Computed values

The (010) surface plane of monoclinic CoNi₃Si₂ (P2₁/m) (film thickness 5.5 Å) was studied in DFT (LDA), where its γ_surf equals 2.7 J/m².
Within HSE06@PBE, YBi2SbS6 (Cm) is found to have a computed energy gap of 1.5 eV.
Within DFT (LDA), a (001) slab of MgCuAl₂ (ca. 11 Å thick) is found to have a work function Φ of 4.4 eV.
Within HSE06@PBE, a 2D form of 2H-tin disulfide (3 ML) is found to have a computed minimum direct band gap of 2.521 eV. Experimentally, bulk SnS2 (CdI2 type, P-3m1) has a smallest direct gap of 2.88 eV (single crystal, forbidden direct transitions, optical absorption).
Silicon replacing phosphorus (Si_P) in rhombohedral Zn₂PI (R3m) (site fraction 1/7) was studied in DFT-PBEsol, where its unit-cell parameter a equals 4.030 Å, its lattice parameter c equals 21.57 Å, its average nearest-neighbor distance at the 4-coordinate dopant site equals 2.352 Å and its ΔV_atom/V_atom equals 0.815 %.
Within DFT-PBEsol, a (001) film of Sr2CuO4 (about 12 Å thick (on the ordered crystal's own axes), with Ba for the outermost Sr) is found to have an average nearest-neighbor distance of 2.105 Å, an out-of-plane distance between the outermost atoms of 9.959 Å and a first-neighbor distance from a substitutional site to the film's host atoms of 2.671 Å.
The (11-20) surface of MnFePt (P3m1) (5.1 Å film) was studied in DFT (LDA) (remark: doubtful), where its γ_surf equals 2.8 J/m².
The (010) surface of Ge2N2O (Cmc21) (5.8 Å film) was studied in DFT (LDA), where its electron affinity χ equals 5.3 eV.
orthorhombic Sn₃SiGe₂ (Imm2) was studied in DFT (LDA), where its density of electronic states g(E) within roughly 0.4 eV on either side of the Fermi level equals 0.136 states/eV per atom.
Within DFT-r2SCAN, the (100) surface plane of orthorhombic Y₂AlSi₂ (Immm) (film thickness 8.1 Å) is found to have a work function Φ of 3.7 eV.
Within DFT-r2SCAN, orthorhombic PtPd₃Ge₄ (Cmc2₁) is found to have a mass per unit volume of 10.31 g/cm3, an average nearest-neighbor distance of 2.491 Å, a unit-cell parameter a of 7.231 Å, a b lattice parameter of 12.45 Å, a lattice parameter c of 5.761 Å and an average distance d_avg from Ge to the 8 nearest atoms of 2.682 Å.
A neutral barium vacancy (V_Ba) (site 2 of 3) in tetragonal Ba₂TaSnO₆ (P4/mmm) (40 atoms per supercell, pure elements as reference) was studied in DFT-PBEsol (remark: doubtful), where its energy of formation equals 2.4 eV.